Simulation summary

Q: What does HSE12 give for tetragonal ZnV2O4 (remark: not the ground state; doubtful: this method may have relaxed the cell to another structure than the given one)?
A: The density of states within about 0.4 eV of the Fermi level is 0.000 states/eV per atom.

Q: What does mBEEF give for Ir substituting for Pt (site 3 of 3) in V4Pt5Pd in P4/mmm (10% Ir)?
A: The density of states within about 0.4 eV of the Fermi level is 0.714 states/eV per atom.

Q: What does OFR2 give for NiPdSi in P-62m?
A: The density of states within about 0.4 eV of the Fermi level is 0.330 states/eV per atom.

Task: estimate the TM result for Ag_Cu in TbCu4In in F-43m (1 in 16).
Answer: density of states within about 0.4 eV of the Fermi level 0.673 states/eV per atom, spin polarisation near the Fermi level -69.92 %, net spin moment of the cell 24.01 μB and largest spin moment on one atom 5.760 μB

Q: What does HSE06 give for Sc2Au2Zn3 in C2/m?
A: The density of states within about 0.4 eV of the Fermi level is 0.396 states/eV per atom.

Q: What does r2SCAN give for V2Ta3Nb2C7 in R3m?
A: The density of states within about 0.4 eV of the Fermi level is 0.382 states/eV per atom.

Q: What does BEEF-vdW give for Pt2Co4NiAl7 in Pm?
A: The density of states within about 0.4 eV of the Fermi level is 0.419 states/eV per atom, the spin polarisation near the Fermi level is 8.31 %, the largest spin moment on one atom is 0.734 μB and the energy of mixing from Pt2Ni5Al7 and Pt2Co5Al7 in the P2/m structure is 2.807 meV/atom.

Q: What does HSE03+SOC give for V_O^{×} in WTlOBr4 in C2/m (28-atom cell)?
A: The density of states within about 0.4 eV of the Fermi level is 0.416 states/eV per atom.

Q: What does vdW-DF-cx give for Ta substituting for Y in BaY2S3 in P-3m1 (1 in 8)?
A: The density of states within about 0.4 eV of the Fermi level is 0.387 states/eV per atom.

Task: estimate the PBEsol+SOC result for Ti2VSe6 in C2/m.
Answer: density of states within about 0.4 eV of the Fermi level 0.512 states/eV per atom, largest spin moment on one atom 0.940 μB and largest orbital moment on one atom, in size 0.016 μB

Task: estimate the LDA result for Hf_Au in auricupride (AuCu3) (1 in 8).
Answer: density of states within about 0.4 eV of the Fermi level 0.325 states/eV per atom

Task: estimate the r2SCAN result for Ti7V3Si6 in P-62m.
Answer: density of states within about 0.4 eV of the Fermi level 0.630 states/eV per atom, spin polarisation near the Fermi level 9.09 % and largest spin moment on one atom 1.267 μB

Q: What does PBEsol give for BaMgGa4 in P6/mmm?
A: The density of states within about 0.4 eV of the Fermi level is 0.469 states/eV per atom.

Q: What does r²SCAN+SOC give for V_Zr^{×} in ZrZn3 in P63/mmc (24-atom cell)?
A: The density of states within about 0.4 eV of the Fermi level is 0.406 states/eV per atom.

Q: What does LDA give for V_In^{×} (site 3 of 4) in CaLa2In9 in P4/mmm (24-atom cell)?
A: The density of states within about 0.4 eV of the Fermi level is 0.515 states/eV per atom.

Q: What does HSE06 give for Pb_Ga in CaZn2GaSi in I-4m2 (1 in 5)?
A: The density of states within about 0.4 eV of the Fermi level is 0.206 states/eV per atom.

Task: estimate the HSE06 result for Au5Ag in Amm2.
Answer: density of states within about 0.4 eV of the Fermi level 0.260 states/eV per atom

Q: What does HISS give for 4H-silver in P63/mmc?
A: The density of states within about 0.4 eV of the Fermi level is 0.231 states/eV per atom.

Q: What does r2SCAN give for MnCoZn2 in Pmmm?
A: The density of states within about 0.4 eV of the Fermi level is 0.462 states/eV per atom, the spin polarisation near the Fermi level is -41.65 % and the largest spin moment on one atom is 3.418 μB.

Q: What does WC give for Ti2Ta2AlC3 in P3m1?
A: The density of states within about 0.4 eV of the Fermi level is 0.290 states/eV per atom.

Task: estimate the PBEsol result for Ti_Pt^{×} (site 1 of 4) in TiPt9Pd2 in P4/mmm (24-atom cell).
Answer: density of states within about 0.4 eV of the Fermi level 1.112 states/eV per atom

Q: What does GFN1-xTB (tight binding) give for Nb4SeS in Imma (remark: doubtful: it relaxed to a cell whose proportions differ from the given one's by over 8%)?
A: The density of states within about 0.4 eV of the Fermi level is 1.666 states/eV per atom and the energy of mixing from Nb2Se and Nb2S in the P4/nmm structure is -2.852 meV/atom.

Task: estimate the PBEsol result for W_Pu in PuRuB4 in Cmmm (1 in 4) (remark: not the ground state).
Answer: density of states within about 0.4 eV of the Fermi level 0.747 states/eV per atom, spin polarisation near the Fermi level 57.96 %, net spin moment of the cell 12.8 μB and largest spin moment on one atom 4.034 μB

Task: estimate the r2SCAN result for Pd_Y^{×} in LaYPd2 in P4/mmm (32-atom cell).
Answer: density of states within about 0.4 eV of the Fermi level 0.638 states/eV per atom

Task: estimate the r2SCAN result for Ir_Pt in Sr6PtNi in P-31c (1 in 4).
Answer: density of states within about 0.4 eV of the Fermi level 0.625 states/eV per atom

Q: What does HSE06 give for a neutral Se vacancy (site 4 of 4) in a sheet of Hf3TaSe8 (36-atom cell)?
A: The density of states within about 0.4 eV of the Fermi level is 0.190 states/eV per atom.

Task: estimate the r2SCAN result for Li_Ga (site 1 of 2) in BaSrGa2Al2 in P4mm (1 in 8).
Answer: density of states within about 0.4 eV of the Fermi level 0.380 states/eV per atom

Q: What does optB88-vdW give for Cu_Al (11-fold site) in δ-Pd2Al3 (11.1% Cu)?
A: The density of states within about 0.4 eV of the Fermi level is 0.310 states/eV per atom.

Q: What does PBEsol give for O_C (site 1 of 3) in W4MoC5 in P-6m2 (2.86% O)?
A: The density of states within about 0.4 eV of the Fermi level is 0.136 states/eV per atom.

Task: estimate the r²SCAN+rVV10 result for luzonite Cu3AsS4.
Answer: density of states within about 0.4 eV of the Fermi level 0.168 states/eV per atom

Task: estimate the MS-B86bl result for V_Ru^{×} (site 4 of 4) in Nb3Ru7Ir2 in P-4m2 (48-atom cell).
Answer: density of states within about 0.4 eV of the Fermi level 0.954 states/eV per atom

Q: What does r²SCAN+rVV10+SOC give for NbCoGe in Pnma?
A: The density of states within about 0.4 eV of the Fermi level is 0.527 states/eV per atom.